DFT results

## hexagonal La2O3 [P-3m1], Y on La's site next to Zr on La's site
HSE06 results
binding energy Eb for (Y_La–Zr_La) (q = +1) from Y_La (q = 0) + Zr_La (q = +1) (energy released on pairing): 0.18 eV
binding energy Eb for (Y_La–Zr_La) (q = -1) from Y_La (q = 0) + Zr_La (q = -1) (energy released on pairing): 0.22 eV

## monoclinic zirconium oxide, C dopant on an O site neighboring interstitial F (C_O–F_i)
PBE0 results
remark: C_O–F_i(-1) can rearrange into a lower defect; the host may rearrange around C_O–F_i(-1); C_O–F_i can rearrange into a lower defect; F_i can rearrange into a lower defect
binding energy Eb for (C_O–F_i) (q = -1) from C_O (q = 0) + F_i (q = -1) (energy released on pairing): 1.54 eV

## α-Al2O3 [R-3c], Ca on Al's site next to Cl on O's site
r2SCAN results
binding energy Eb for (Ca_Al–Cl_O) (q = +2) from Ca_Al (q = +1) + Cl_O (q = +1) (energy released on pairing): 0.49 eV
binding energy Eb for (Ca_Al–Cl_O) (q = +1) from Ca_Al (q = 0) + Cl_O (q = +1) (energy released on pairing): 0.85 eV
binding energy Eb for (Ca_Al–Cl_O) (q = 0) from Ca_Al (q = -1) + Cl_O (q = +1) (energy released on pairing): 1.05 eV

## monoclinic hafnium dioxide [P21/c, No. 14], Lu dopant on a Hf site neighboring a Ti dopant on a Hf site (LuHf–TiHf)
HSE06 results
binding energy Eb for Fermi level at the host's own trapped hole's level (energy released on pairing): 0.09 eV
binding energy Eb for Fermi energy at mid-gap (energy released on pairing): 0.16 eV
binding energy Eb for Fermi energy at the conduction band edge (energy released on pairing): -0.38 eV
binding energy Eb for neutral defects (energy released on pairing): 0.17 eV